Compound, Space group, experiment, Theory, Result
Fe5La, "P6/mmm, No. 191", -, PET-OMat-S (machine-learned potential), modulus of rigidity (Hill average) 43.95 GPa; Hill-averaged Young's modulus 113.6 GPa; C11 133.8 GPa; C12 56.82 GPa; C13 69.71 GPa; C33 167.4 GPa
InO3Sc, "R32, No. 155", -, SevenNet-l3i5 (machine-learned potential), modulus of rigidity (Hill average) 64.43 GPa; Hill-averaged Young's modulus 170.8 GPa; C11 268.0 GPa; C12 141.1 GPa; C13 111.9 GPa; C33 219.3 GPa
Ti, Fm-3m, "Ti (P63/mmc): shear modulus = 44.8 GPa (polycrystal, annealed), Poisson's ratio = 0.34 (>99% purity); Ti (α, hcp, P63/mmc): Young's modulus = 116 GPa (annealed)", EAM (force field), modulus of rigidity (Hill average) 34.03 GPa; Hill-averaged Young's modulus 91.54 GPa; C11 119.9 GPa; C12 87.83 GPa; C44 55.99 GPa; νH 0.345
ordered Hf0.4Zr0.6O2, "R-3m, No. 166", -, SevenNet-0+D3(BJ) (machine-learned potential), modulus of rigidity (Hill average) 98.85 GPa; Hill-averaged Young's modulus 260.1 GPa; C11 360.0 GPa; C12 157.8 GPa; C13 188.6 GPa; C33 326.4 GPa